| Crystal | Case | Method | Remark | Energy referenced to the polar Pca21 film [meV per formula unit] |
|---|---|---|---|---|
| Sr-doped polar orthorhombic ZrO₂ (Pca2₁) with Sr on 3.12% of cation sites and charge-compensating vacancies on 1.56% of O sites | in-plane lattice fixed to the polar phase's (001) plane at -3% biaxial strain, most stable orientation of this phase, one Zr₃₁SrO₆₃ special quasirandom structure | r2SCAN+rVV10 | not checked against measurements | -60.6 |
| tetragonal (P42/nmc) Hf0.5Zr0.5O2 | clamped to the polar phase's (001) plane at -1% biaxial strain, in its own lowest orientation, one quasi-random Hf16Zr16O64 cell | HSE06 on r2SCAN+rVV10 geometries | the same calculation in r2SCAN+rVV10 missed its lab check | 53.1 |
| centrosymmetric orthorhombic HfO₂ (Pbcn) | film constrained in plane to the (101) net of the polar phase, biaxially strained by +2%, in its own energetically favored orientation | r2SCAN+rVV10 | not checked against measurements | 50.6 |
| Ce-substituted ZrO₂ with the tetragonal P42/nmc structure and an Ce cation fraction of 6.25% | in-plane lattice fixed to the polar phase's (001) plane at -2% biaxial strain, most stable orientation of this phase, one Zr₃₀Ce₂O₆₄ special quasirandom structure | HSE06 on r2SCAN+rVV10 geometries | the same calculation in r2SCAN+rVV10 missed its lab check | 10.9 |
| Hf₀.₅Zr₀.₅O₂ with the monoclinic P21/c structure and 6.25% cationic substitution by Ce | in-plane lattice fixed to the polar phase's (001) plane at -1% biaxial strain, most stable orientation of this phase, one Hf₁₅Zr₁₅Ce₂O₆₄ special quasirandom structure | r²SCAN | not checked against measurements | -31.2 |
| Ba-doped polar orthorhombic HfO₂ (Pca2₁) with Ba on 3.12% of cation sites and charge-compensating vacancies on 1.56% of O sites | in-plane lattice fixed to the polar phase's (001) plane at -1% biaxial strain, most stable orientation of this phase, one Hf₃₁BaO₆₃ special quasirandom structure | r²SCAN | not checked against measurements | 0.0 |
| antipolar orthorhombic (Pbca) Hf0.5Zr0.5O2 with Y on 6.25% of the cation sites and compensating vacancies on 1.56% of the O sites | clamped to the polar phase's (001) plane at -2% biaxial strain, in its own lowest orientation, one quasi-random Hf15Zr15Y2O63 cell | r²SCAN | not checked against measurements | -38.6 |
| Sc-doped polar orthorhombic Hf₀.₅Zr₀.₅O₂ (Pca2₁) with Sc on 6.25% of cation sites and charge-compensating vacancies on 1.56% of O sites | in-plane lattice fixed to the polar phase's (001) plane at 0% biaxial strain, most stable orientation of this phase, one Hf₁₅Zr₁₅Sc₂O₆₃ special quasirandom structure | LDA | not checked against measurements | 0.0 |
| monoclinic (P21/c) Hf0.5Zr0.5O2 with Mg on 3.12% of the cation sites and compensating vacancies on 1.56% of the O sites | clamped to the polar phase's (111) plane at +1% biaxial strain, in its own lowest orientation, one quasi-random Zr16Hf15MgO63 cell | PBEsol | not checked against measurements | 17.8 |
| monoclinic (P21/c) Hf0.5Zr0.5O2 with Ca on 3.12% of the cation sites and compensating vacancies on 1.56% of the O sites | clamped to the polar phase's (111) plane at +2% biaxial strain, in its own lowest orientation, one quasi-random Zr16Hf15CaO63 cell | LDA | not checked against measurements | -9.2 |
| HfO₂ with the monoclinic P21/c structure and 6.25% cationic substitution by Si | in-plane lattice fixed to the polar phase's (001) plane at -3% biaxial strain, most stable orientation of this phase, one Hf₃₀Si₂O₆₄ special quasirandom structure | PBEsol | not checked against measurements | -55.3 |
| Ti-substituted Hf₀.₅Zr₀.₅O₂ with the tetragonal P42/nmc structure and an Ti cation fraction of 6.25% | in-plane lattice fixed to the polar phase's (111) plane at -3% biaxial strain, most stable orientation of this phase, one Hf₁₅Zr₁₅Ti₂O₆₄ special quasirandom structure | PBEsol | the same calculation in r2SCAN+rVV10 missed its lab check; the tetragonal cell is distorted, and is tetragonal only on average | -36.4 |
| antipolar Pbca-Hf₀.₅Zr₀.₅O₂ with 6.25% of the host cations replaced by germanium | in-plane lattice fixed to the polar phase's (001) plane at -2% biaxial strain, most stable orientation of this phase, one Hf₁₅Zr₁₅Ge₂O₆₄ special quasirandom structure | r2SCAN+rVV10 | not checked against measurements | -12.4 |
| Al:ZrO₂ in the antipolar Pbca phase, 6.25 cation% Al, with compensating V_O on 1.56% of O sites | in-plane lattice fixed to the polar phase's (001) plane at +1% biaxial strain, most stable orientation of this phase, one Zr₃₀Al₂O₆₃ special quasirandom structure | PBEsol | not checked against measurements | 6.7 |
| tetragonal (P42/nmc) HfO₂:Ca with Ca at a cation-site fraction of 3.12% and compensating V_O at an O-site fraction of 1.56% | in-plane lattice fixed to the polar phase's (111) plane at +1% biaxial strain, most stable orientation of this phase, one Hf₃₁CaO₆₃ special quasirandom structure | r²SCAN | the same calculation in r2SCAN+rVV10 missed its lab check; the tetragonal cell is distorted, and is tetragonal only on average | 44.9 |
| Ga-doped polar orthorhombic Hf₀.₅Zr₀.₅O₂ (Pca2₁) with Ga on 6.25% of cation sites and charge-compensating vacancies on 1.56% of O sites | in-plane lattice fixed to the polar phase's (111) plane at -1% biaxial strain, most stable orientation of this phase, one Hf₁₅Zr₁₅Ga₂O₆₃ special quasirandom structure | HSE06 on r2SCAN+rVV10 geometries | not checked against measurements | 0.0 |
| La-doped polar orthorhombic Hf₀.₅Zr₀.₅O₂ (Pca2₁) with La on 6.25% of cation sites and charge-compensating vacancies on 1.56% of O sites | in-plane lattice fixed to the polar phase's (001) plane at 0% biaxial strain, most stable orientation of this phase, one Hf₁₅Zr₁₅La₂O₆₃ special quasirandom structure | r2SCAN+rVV10 | not checked against measurements | 0.0 |
| Sr:HfO₂ in the antipolar Pbca phase, 3.12 cation% Sr, with compensating V_O on 1.56% of O sites | in-plane lattice fixed to the polar phase's (111) plane at -2% biaxial strain, most stable orientation of this phase, one Hf₃₁SrO₆₃ special quasirandom structure | r2SCAN+rVV10 | not checked against measurements | -28.1 |
| antipolar orthorhombic (Pbca) Hf0.5Zr0.5O2 with Gd on 6.25% of the cation sites and compensating vacancies on 1.56% of the O sites | clamped to the polar phase's (001) plane at -3% biaxial strain, in its own lowest orientation, one quasi-random Hf15Zr15Gd2O63 cell | PBEsol | not checked against measurements | -78.9 |
| Ca:ZrO₂ in the antipolar Pbca phase, 3.12 cation% Ca, with compensating V_O on 1.56% of O sites | in-plane lattice fixed to the polar phase's (001) plane at 0% biaxial strain, most stable orientation of this phase, one Zr₃₁CaO₆₃ special quasirandom structure | r²SCAN | not checked against measurements | -7.2 |
| m-phase ZrO₂ with P21/c symmetry | film constrained in plane to the (001) net of the polar phase, biaxially strained by 0%, in its own energetically favored orientation | PBEsol | not checked against measurements | -47.5 |
| Ti-substituted HfO₂ with the tetragonal P42/nmc structure and an Ti cation fraction of 6.25% | in-plane lattice fixed to the polar phase's (111) plane at 0% biaxial strain, most stable orientation of this phase, one Hf₃₀Ti₂O₆₄ special quasirandom structure | LDA | the same calculation in r2SCAN+rVV10 missed its lab check | 55.7 |
| tetragonal (P42/nmc) ZrO2 with Mg on 3.12% of the cation sites and compensating vacancies on 1.56% of the O sites | clamped to the polar phase's (001) plane at -2% biaxial strain, in its own lowest orientation, one quasi-random Zr31MgO63 cell | LDA | the same calculation in r2SCAN+rVV10 missed its lab check | -16.3 |
| tetragonal (P42/nmc) Hf0.5Zr0.5O2 with Al on 6.25% of the cation sites and compensating vacancies on 1.56% of the O sites | clamped to the polar phase's (001) plane at -1% biaxial strain, in its own lowest orientation, one quasi-random Hf15Zr15Al2O63 cell | PBEsol | the same calculation in r2SCAN+rVV10 missed its lab check | 14.7 |
| Hf₀.₅Zr₀.₅O₂:Si (Pca2₁, Si on 6.25% of cation sites) | in-plane lattice fixed to the polar phase's (111) plane at 0% biaxial strain, most stable orientation of this phase, one Hf₁₅Zr₁₅Si₂O₆₄ special quasirandom structure | LDA | not checked against measurements | 0.0 |
| Ge-substituted ZrO₂ with the tetragonal P42/nmc structure and an Ge cation fraction of 6.25% | in-plane lattice fixed to the polar phase's (111) plane at -2% biaxial strain, most stable orientation of this phase, one Zr₃₀Ge₂O₆₄ special quasirandom structure | r2SCAN+rVV10 | this method missed its lab check | -45.8 |
| ZrO₂:Ti (Pca2₁, Ti on 6.25% of cation sites) | in-plane lattice fixed to the polar phase's (001) plane at -1% biaxial strain, most stable orientation of this phase, one Zr₃₀Ti₂O₆₄ special quasirandom structure | HSE06 on r2SCAN+rVV10 geometries | not checked against measurements | 0.0 |
| Al-doped monoclinic HfO₂ (P21/c) with Al on 6.25% of cation sites and charge-compensating vacancies on 1.56% of O sites | in-plane lattice fixed to the polar phase's (111) plane at 0% biaxial strain, most stable orientation of this phase, one Hf₃₀Al₂O₆₃ special quasirandom structure | r²SCAN | not checked against measurements; the monoclinic phase is strongly distorted | -0.9 |
| undoped tetragonal HfO₂ (P42/nmc) with charge-uncompensated vacancies on 3.12% of O sites | coherent with the polar phase's (111) plane at -2% biaxial strain, in its own energetically preferred orientation, Hf₃₂O₆₂ simulation cell | PBEsol | the same calculation in r2SCAN+rVV10 missed its lab check; the tetragonal cell is distorted, and is tetragonal only on average | 26.7 |